Simulation summary

Q: What does r²SCAN on HSE06 geometries give for carbon on the nitrogen site next to an interstitial oxygen atom in β-silicon nitride (charge 0, spin 1/2, on the N site with 3 Si at a mean 1.74 Å, about Cs symmetry, nucleus: C with 1 O at 1.37 Å and 3 Si at 1.85 to 1.89 Å, part of the defect, 1.37 Å from the atom with the most spin) (remark: in a test radical the isotropic part was over 25% off the all-electron value)?
A: The A_iso(¹³C) is -12.4 MHz and the dipolar ¹³C hyperfine coupling constant T (A∥ = a_iso + 2T) is 14.1 MHz.

Q: What does HSE06 give for an interstitial hydrogen atom next to an interstitial hydrogen atom in 4H-silicon carbide (4H polytype, charge -1, spin 1/2, about C1 symmetry, nucleus: C with 4 Si at 1.86 to 1.90 Å and 1 H at 2.00 Å, 2.0 Å from the atom with the most spin) (remark: this charge is never the stable one)?
A: The A_iso(¹³C) is 23.2 MHz, the dipolar ¹³C hyperfine coupling constant T (A∥ = a_iso + 2T) is 6.08 MHz, the site spin magnetisation (Voronoi-cell integration) is 0.056 electrons, the l = 0 projected spin population in the atom's PAW sphere is 0.004 electrons and the net p-electron spin within the atom's projector augmented-wave sphere is 0.028 electrons.

Q: What does HSE06 give for C on O's site next to Ga on Si's site in α-quartz SiO2 [P3221] (charge 0, spin 1/2, about C1 symmetry, nucleus: C with 1 O at 1.38 Å, 1 Si at 1.83 Å and 1 Ga at 1.89 Å, part of the defect and with the most spin)?
A: The A_iso(¹³C) is 95.6 MHz, the dipolar ¹³C hyperfine coupling constant T (A∥ = a_iso + 2T) is 71.7 MHz, the site spin magnetisation (Voronoi-cell integration) is 0.759 electrons, the l = 0 projected spin population in the atom's PAW sphere is 0.027 electrons and the net p-electron spin within the atom's projector augmented-wave sphere is 0.383 electrons.

Task: estimate the PBEsol on HSE06 geometries result for carbon on the boron site in c-boron nitride (charge 0, spin 1/2, about C3v symmetry, nucleus: C with 3 N at 1.46 Å, part of the defect and with the most spin) (remark: this charge is never the stable one).
Answer: A_iso(¹³C) 126 MHz, dipolar ¹³C hyperfine coupling constant T (A∥ = a_iso + 2T) 57.4 MHz and site spin magnetisation (Voronoi-cell integration) 0.443 electrons

Q: What does r²SCAN on HSE06 geometries give for the carbon self-interstitial next to the carbon self-interstitial in cubic carbon [Fd-3m, no. 227] (charge -1, spin 1/2, about C1 symmetry, nucleus: C with 3 C at 1.36 to 1.43 Å, part of the defect, 2.21 Å from the atom with the most spin) (remark: in a test radical the isotropic part was over 25% off the all-electron value)?
A: The A_iso(¹³C) is 166 MHz and the dipolar ¹³C hyperfine coupling constant T (A∥ = a_iso + 2T) is 30.5 MHz.

Q: What does r²SCAN on HSE06 geometries give for carbon on the oxygen site next to an interstitial hydrogen atom in monoclinic hafnium oxide (charge 0, spin 1/2, on the O site with 3 Hf at a mean 2.08 Å, about C1 symmetry, nucleus: C with 1 H at 1.10 Å and 3 Hf at 2.18 to 2.30 Å, part of the defect and with the most spin) (remark: this charge is never the stable one; in a test radical the isotropic part was over 25% off the all-electron value)?
A: The A_iso(¹³C) is 106 MHz and the dipolar ¹³C hyperfine coupling constant T (A∥ = a_iso + 2T) is 65.0 MHz.

Q: What does PBEsol on HSE06 geometries give for gold on a lattice site next to carbon on a lattice site in c-silicon (charge -1, spin 1, about C3v symmetry, nucleus: C with 3 Si at 1.92 Å and 1 Au at 2.26 Å, part of the defect, 2.26 Å from the atom with the most spin)?
A: The A_iso(¹³C) is -2.58 MHz, the dipolar ¹³C hyperfine coupling constant T (A∥ = a_iso + 2T) is -0.98 MHz and the site spin magnetisation (Voronoi-cell integration) is 0.032 electrons.